First-principles data

When RuSbP (Pmn2$_{1}$) is calculated with HSE06 + SOC, the S$_{undoped}$(300 K) is -6 μV/K, the S$_{undoped}$(600 K) is -11 μV/K and the S$_{undoped}$(900 K) is -2 μV/K. When LiBaBS3 (P21/c) (at 300 K) is calculated with r²SCAN, the lattice thermal conductivity κ$_{L}$ is 0.79 W/m·K, the isotopically pure lattice thermal conductivity is 0.80 W/m·K, the κ$_{lat}$ (grain size 100 nm) is 0.67 W/m·K, the thermal diffusivity α (lattice only) is 0.49 mm²/s, the C$_{V}$/V is 1.59 MJ/(m³ K) and the heat-capacity-weighted anharmonic phonon linewidth as a percentage of frequency is 6.3. We ran r²SCAN and r²SCAN+rVV10 on Cs$_{3}$CdCl$_{5}$ (I4/mcm) and found that its ε$_{s}$ is 7.0. We ran r²SCAN + SOC on CsCuZrSe$_{3}$ (Cmcm) (remark: The undoped crystal's own electrons and holes change the coefficient by 10 μV/K or more up to 10¹⁹ per cm³ at 600 K and up to 10¹⁹ at 900 K, and the second set's often at heavier doping and lower temperature too. Those values hang on the gap, and on giving electrons and holes the same relaxation time. r2SCAN usually makes a gap too narrow. HSE06 gives these bands a gap of 0.95 eV) and found that its thermoelectric power of the undoped crystal parallel to the c axis at 300 K is 858 μV/K, its thermoelectric power of the undoped crystal parallel to the c axis at 600 K is 501 μV/K and its thermoelectric power of the undoped crystal parallel to the c axis at 900 K is 369 μV/K.